Calculations on CsGaSe3 (space group P21/c) with r2SCAN+rVV10 yield a D_calc of 4.60 g/cc and a cohesion energy of 3.32 eV/atom.
With r2SCAN, we obtain for Rb3NaW2O8 (space group P-3m1) a D_calc of 4.98 g/cc, an energy relative to the most stable decomposition products of 2 meV atom⁻¹ and a cohesion energy of 5.34 eV/atom.
Calculations on NbTeI3 (space group P2/c) with r2SCAN+rVV10 yield a D_calc of 5.59 g/cc, an energy relative to the most stable decomposition products of -17 meV atom⁻¹ and a cohesion energy of 3.28 eV/atom.
Calculations on Nb2NaO4 (space group F-43m) with r2SCAN yield a D_calc of 5.22 g/cc and a cohesion energy of 6.01 eV/atom.
Calculations on Ni3Co2La (space group P6/mmm) with PBE yield a D_calc of 8.32 g/cc, an energy relative to the most stable decomposition products of 91 meV atom⁻¹, a cohesion energy of 4.88 eV/atom and a total DOS at the Fermi energy of 1.60 per eV per atom.
Calculations on Mn2CuTlSe3 (space group Cmme) with r2SCAN yield a D_calc of 6.22 g/cc, an energy relative to the most stable decomposition products of 76 meV atom⁻¹ and a cohesion energy of 3.48 eV/atom.
With r2SCAN+rVV10, we obtain for ScSrF5 (space group C2/c) a D_calc of 3.20 g/cc and a cohesion energy of 5.76 eV/atom.
With PBE, we obtain for YbRbI3 (space group Pnma) a D_calc of 4.84 g/cc, an energy relative to the most stable decomposition products of 2 meV atom⁻¹ and a cohesion energy of 2.80 eV/atom.
Calculations on Li2NiSnO4 (space group P2/m) with r2SCAN+U yield a D_calc of 5.43 g/cc and an energy relative to the most stable decomposition products of 20 meV atom⁻¹.
Calculations on Mg3SiS4Br2 (space group P-1) with r2SCAN yield a D_calc of 2.97 g/cc and a cohesion energy of 3.84 eV/atom.
With r2SCAN, we obtain for CrBa3Te5 (space group P63/mcm) a D_calc of 5.92 g/cc, an energy relative to the most stable decomposition products of 58 meV atom⁻¹, a cohesion energy of 3.81 eV/atom and a total DOS at the Fermi energy of 0.21 per eV per atom.
With r2SCAN+U+rVV10, we obtain for LiMnPO4·6H2O (space group R3) a D_calc of 2.16 g/cc and an energy relative to the most stable decomposition products of 25 meV atom⁻¹.